DFT results

formula  case  functional  O Bader charge q (ground state) [e]  Δq_Bader(O) relative to the pristine bulk [e]
monoclinic HfO₂  nearest-neighbor In_Hf–Zr_Hf pair, charge -1, atom: O with 1 Zr at 2.01 Å, 1 Hf at 2.09 Å and 1 In at 2.12 Å, 2.0 Å from the defect  DFT-r2SCAN  -1.28  0.01